RPBE on r²SCAN geometries run on IrAl intermetallic (Pm-3m, cubic), 1/2[1-11](110) slip, normal strain of −3% across the plane (negative = compressive), σ_⊥ held at the resulting value and its work included (remark: not checked against measurements; the energy rises all the way to the end) finished: unstable stacking fault energy γ_usf with relaxation only normal to the slip plane = 1696 mJ/m²